We ran WC on VFe6Co5 (Cmmm) (+6.75% shear strain between [100] and [010]) (remark: doubtful) and found that its net moment is 1.93 μB per atom. When NiP2O6 (P-31m) is calculated with LDA (remark: not the ground state), the net moment is 0.22 μB per atom.